First-principles data

According to B2GP-PLYP-D3(BJ)//ωB97X-D3(BJ), gaseous FeI(CO)4 (name: tetracarbonyliodoiron) (remark: not checked against measurements) has a vertical ionization energy of 8.80 eV and an adiabatic ionization energy of 8.76 eV.